First-principles data

r²SCAN+rVV10 predicts that C incorporated on the N sublattice (C_N) in willemite-II silicon nitride (1 in every 16 substituted) has a net magnetic moment of the simulation cell (spin only) of 1 μ_B and a highest spin magnetic moment among all atomic sites of 0.383 μ_B. PBEsol predicts that YScCu2 (P4/mmm) has an aggregate shear-wave velocity VS of 2.583 km s⁻¹ and a Debye temperature from elastic constants of 325.9 K.